First-principles data

Within r2SCAN (on a learned potential's structure), Cu Σ5(210) GB + S_i (site 1, ×3 cell) is found to have a specific resistance of 0.5009 fΩ m².